First-principles data

Hf2 Ni3 Si4(001) surface (Cmce), top layer a half layer of Ni, then Si by r2SCAN -> workfunction 4.34 eV
Ag2 Al1 In1 O4 (P-3m1), Sn on the In site (SnIn), host decomposition products as atomic reservoirs by r2SCAN with HSE06 band edges -> charge-state +1 formation energy (EF at the VB maximum) -1.05 eV, charge-state 0 formation energy (EF at the VB maximum) 0.94 eV
wurtzite AlN, Hf_i diffusion, q=+4 by RPA+ on r2SCAN's orbitals (remark: In r2SCAN a form with the displaced host atom further from the guest, or the host further rearranged, lies up to 0.6 eV below the lowest compact form; this method missed its lab check) -> migration energy barrier Em within the (0 0 1) plane 1.78 eV
MgAl2Se4 (R-3m), Se vacancy, site 6c at 0 0 0.3 by r2SCAN+rVV10 with HSE06 band edges (remark: further charges may be stable) -> ZPL position for electron capture by a center of charge +1 1.23 eV, E_rel (e⁻ capture at q = +1) 0.91 eV, average vibrational quantum for electron capture by a centre of charge +1 27 meV, S (Huang–Rhys, lower bound) for e⁻ capture at q = +1 33.7, classical barrier height Eb for radiationless electron capture at defect charge +1 0.03 eV
3R-YCuO2(01-15) surface, top layer a half layer of Cu, then YO2, from the bulk band edges by HSE06 -> E_vac − E_CBM 1.19 eV
SrCdGe (Pnma), (001) surface, ending in Sr over Ge by r2SCAN -> outward shift δz of outer Sr atoms with respect to mid-slab 0.01 Å
baddeleyite (ZrO2), Ca–H defect pair (Ca_Zr–H_i) by HSE06 (remark: the host may rearrange around Ca_Zr–H_i(+1); the host may rearrange around Ca_Zr(0)) -> binding energy of the complex for Ca_Zr× + H_i• -> (Ca_Zr-H_i)• (isolated defects minus complex) 0.44 eV
Cu2 La2 O2 S1 Te1 (P4mm), F on the S site (FS) by r2SCAN with HSE06 band edges -> transition level ε(+1/-1) measured from the VBM 1.11 eV, transition level ε(+1/-1) measured down from the CBM 1.19 eV